First-principles data

[r2SCAN] Ti₃Pd₂Sn₃ (P-62m, hexagonal): states at Fermi level with spin-orbit coupling = 0.51 per eV per atom
[r2SCAN] Zr4PtAu3 (Cm): states at Fermi level with spin-orbit coupling = 0.76 per eV per atom
[r2SCAN] La₂FeIrSi₄ (Amm2, orthorhombic): states at Fermi level with spin-orbit coupling = 0.48 per eV per atom, cohesive energy with spin-orbit coupling = 5.44 eV/atom
[r2SCAN] V₃RuIr₆ (P2₁/m, monoclinic): states at Fermi level with spin-orbit coupling = 0.54 per eV per atom, cohesive energy with spin-orbit coupling = 6.32 eV/atom
[r2SCAN] TmNiSn (Pnma, orthorhombic): states at Fermi level with spin-orbit coupling = 0.49 per eV per atom
[r2SCAN] FrTl₂In (P2₁/m, monoclinic): states at Fermi level with spin-orbit coupling = 0.49 per eV per atom
[r2SCAN] Ta₂Ru₆C (Fm-3m, cubic): states at Fermi level with spin-orbit coupling = 0.47 per eV per atom, cohesive energy with spin-orbit coupling = 6.90 eV/atom
[r2SCAN+U] BSCCO-2223 (Sr₂Ca₂Bi₂Cu₃O₁₀): states at Fermi level with spin-orbit coupling = 0.11 per eV per atom
[r2SCAN] ScMnSb₂ (P4/nmm, tetragonal): states at Fermi level with spin-orbit coupling = 0.26 per eV per atom
[r2SCAN] Ta₄NbGe₃ (I4/mcm, tetragonal): states at Fermi level with spin-orbit coupling = 0.37 per eV per atom
[r2SCAN] CrPd₅Bi (P4/mmm, tetragonal): states at Fermi level with spin-orbit coupling = 0.74 per eV per atom
[r2SCAN] Ti₅TaIr₂ (P-4m2, tetragonal): states at Fermi level with spin-orbit coupling = 0.85 per eV per atom, cohesive energy with spin-orbit coupling = 6.06 eV/atom
[r2SCAN+rVV10] Rb₂Ce₂PuS₆ (C2/m, monoclinic): states at Fermi level with spin-orbit coupling = 1.19 per eV per atom
[r2SCAN] TaV₂Rh (P4₂/mmc, tetragonal): states at Fermi level with spin-orbit coupling = 0.58 per eV per atom, cohesive energy with spin-orbit coupling = 5.80 eV/atom
[r2SCAN+rVV10] LaRhBi₂ (C2/c, monoclinic): states at Fermi level with spin-orbit coupling = 0.61 per eV per atom
[r2SCAN] YPtSi (I4₁md, tetragonal): states at Fermi level with spin-orbit coupling = 0.53 per eV per atom, cohesive energy with spin-orbit coupling = 5.90 eV/atom